Computed values

crystal	symmetry	system	theory	remark	mean electron effective mass [electron masses]
GeSn2Zn3O6	P4mm	at 1 GPa	rev-vdW-DF2	-	0.72
C11H12FIN4O3	P1	-	rVV10	-	1.94
thallium pentasulfide (Tl2S5)	C2/m	-	DFT-PBEsol	doubtful: the gap is so narrow that the bands may be inverted	0.25
CH3Cl	Cmc21	-	rev-vdW-DF2	-	0.92
CBr4	I-42m	at 3 GPa	SCAN+rVV10	-	0.89
GaAgSeSO8	C2/m	C2/m order with 100% unlike pairs	SCAN+rVV10	-	0.51
C2H2N2O	Pnma	-	r2SCAN+D3(BJ)	doubtful	4.84
UCs2O2I4	C2/m	-	BEEF-vdW	doubtful	5.68